1. Si5CSn4 [R3m], under 1.5 GPa: SCAN+rVV10 density of states within about 0.2 eV of the Fermi level 0.065 states/eV per atom
2. FeNiAs [P-62m], parallel spin alignment: WC density of states within about 0.2 eV of the Fermi level 1.025 states/eV per atom, spin polarisation near the Fermi level -42.23 %, largest spin moment on one atom 2.247 μB
3. CrS [P63/mmc]: DFT (PBEsol) (remark: not the ground state) density of states within about 0.2 eV of the Fermi level 0.740 states/eV per atom, spin polarisation near the Fermi level -0.04 %, largest spin moment on one atom 2.213 μB [lab value: CrS (monoclinic, C2/c): ordered moment = 3.4 μB (for Cr, neutron diffraction)]
4. Nb2TiTa2C5 [R3m], under 8 GPa: TASK density of states within about 0.2 eV of the Fermi level 0.272 states/eV per atom